DFT results

According to r²SCAN, Pd3CaP2 in C2/m has a real part ε1 of the complex permittivity for 633 nm light of -6.2 and a dielectric loss factor ε″ at 633 nm wavelength of 9.9.

According to r²SCAN, SnPu3H in Pm-3m has a real part ε1 of the complex permittivity for 633 nm light of 4.1 and a dielectric loss factor ε″ at 633 nm wavelength of 24.

At the r²SCAN level, PtPd in I4_1/amd shows a real part ε1 of the complex permittivity for 633 nm light of -22 and a dielectric loss factor ε″ at 633 nm wavelength of 22.

According to r²SCAN, In3Pd2Ba3 in Cmcm has a real part ε1 of the complex permittivity for 633 nm light of -3.7 and a dielectric loss factor ε″ at 633 nm wavelength of 9.9.

According to r2SCAN+rVV10, BaPtSb in P-6m2 has a real part ε1 of the complex permittivity for 633 nm light of -3.4 and a dielectric loss factor ε″ at 633 nm wavelength of 8.0.

At the r²SCAN level, Zn2Pt6La3 in Im-3m shows a real part ε1 of the complex permittivity for 633 nm light of -4.5 and a dielectric loss factor ε″ at 633 nm wavelength of 19.

According to r²SCAN, CuPtLaCa in Amm2 has a real part ε1 of the complex permittivity for 633 nm light of -1.8 and a dielectric loss factor ε″ at 633 nm wavelength of 12.

At the r²SCAN level, Mo2W in Fmmm shows a real part ε1 of the complex permittivity for 633 nm light of 4.4 and a dielectric loss factor ε″ at 633 nm wavelength of 31.

At the r2SCAN+U level, NiSr4Sb3O12 in Im-3m shows a real part ε1 of the complex permittivity for 633 nm light of 2.3 and a dielectric loss factor ε″ at 633 nm wavelength of 1.4.

According to r²SCAN, Pa2AsN2 in P-3m1 has a real part ε1 of the complex permittivity for 633 nm light of 20 and a dielectric loss factor ε″ at 633 nm wavelength of 8.8.

According to r²SCAN, Al3RhRu2Sc3 in P-62m has a real part ε1 of the complex permittivity for 633 nm light of -2.6 and a dielectric loss factor ε″ at 633 nm wavelength of 31.

According to r²SCAN, RuNiLa2B2N2 in P-4m2 has a real part ε1 of the complex permittivity for 633 nm light of 6.4 and a dielectric loss factor ε″ at 633 nm wavelength of 16.

At the r²SCAN level, Rh2Hf3C2 in I4/mmm shows a real part ε1 of the complex permittivity for 633 nm light of 9.2 and a dielectric loss factor ε″ at 633 nm wavelength of 18.

At the r²SCAN level, AlZnCu4TiSc in P4/mmm shows a real part ε1 of the complex permittivity for 633 nm light of -1.6 and a dielectric loss factor ε″ at 633 nm wavelength of 12.

According to r²SCAN, Sn5In2Ba2 in P4/mmm has a real part ε1 of the complex permittivity for 633 nm light of -15 and a dielectric loss factor ε″ at 633 nm wavelength of 19.

According to r²SCAN, Sn2ZnMgSr in P4/nmm has a real part ε1 of the complex permittivity for 633 nm light of 12 and a dielectric loss factor ε″ at 633 nm wavelength of 19.

According to r2SCAN+rVV10, ZnBaP in C2/m has a real part ε1 of the complex permittivity for 633 nm light of 11 and a dielectric loss factor ε″ at 633 nm wavelength of 6.2.

At the r²SCAN level, GaAuLa4N in Cmcm shows a real part ε1 of the complex permittivity for 633 nm light of -0.50 and a dielectric loss factor ε″ at 633 nm wavelength of 16.

According to r²SCAN, AgBa in Pm-3m has a real part ε1 of the complex permittivity for 633 nm light of 3.8 and a dielectric loss factor ε″ at 633 nm wavelength of 4.5.

At the r²SCAN level, TiRhIrZn in F-43m shows a real part ε1 of the complex permittivity for 633 nm light of 2.4 and a dielectric loss factor ε″ at 633 nm wavelength of 22.

According to r²SCAN, IrBaAs2 in Cmcm has a real part ε1 of the complex permittivity for 633 nm light of 1.5 and a dielectric loss factor ε″ at 633 nm wavelength of 14.

According to r²SCAN, Ru5ScY4 in P4/mmm has a real part ε1 of the complex permittivity for 633 nm light of 0.31 and a dielectric loss factor ε″ at 633 nm wavelength of 12.

At the r²SCAN level, AlAuRh2 in P4/mmm shows a real part ε1 of the complex permittivity for 633 nm light of -3.0 and a dielectric loss factor ε″ at 633 nm wavelength of 19.

According to r²SCAN, EuBa2O4 in I4/mmm has a real part ε1 of the complex permittivity for 633 nm light of 6.7 and a dielectric loss factor ε″ at 633 nm wavelength of 2.0.